Q: What does LAK give for V2WO8 in #8?
A: The calculated band gap is 1.8 eV.

Q: What does PBEsol give for Ba3MoO6 in #12 (+1.5% (001) biaxial strain)?
A: The calculated band gap is 2.0 eV.

Measurements on unstrained PbO2 (β, P42/mnm) find an optical gap of 1.7 eV.
Task: estimate the B3LYP result for rutile PbO2 (+1.5% strain applied along the [100] axis) (remark: doubtful).
Answer: calculated band gap 0.2 eV

Q: What does N12-SX give for Hf4NiSi in #97?
A: The calculated band gap is 0.0 eV.